Task: estimate the DFT (r2SCAN) result for WTaB₂ (space group P6₃/mmc).
Answer: rigidity modulus 66 GPa and Young's modulus E 183 GPa